{"compound": "low-density amorphous InGaZnO4 (5.24 g/cm³)", "system": "In atom (neighbours O at 2.10, 2.11, 2.12, 2.14 and 2.17 Å; nearest metal Ga at 3.13 Å; 4.79 Å from the defect) at an O vacancy (charge +1; the missing O was bonded to 2 Ga and 2 Zn; nearest metals Ga at 1.7 Å, Zn at 2.1 Å, Zn at 2.3 Å, Ga at 2.6 Å and Zn at 3.5 Å)", "method": "r2SCAN", "remark": "not checked against measurements; a learned potential made the glass; the structure isn't a minimum in HSE06; this method's Ga and In couplings were 30 to 70% too small in two measured radicals; the isotropic part lacks core polarization; this form is never the stable one in HSE06", "isotropic ¹¹⁵In hyperfine coupling [MHz]": 157, "principal ¹¹⁵In hyperfine value (smallest in size) [MHz]": 153, "principal ¹¹⁵In hyperfine value (middle in size) [MHz]": 153, "principal ¹¹⁵In hyperfine value (largest in size) [MHz]": 164}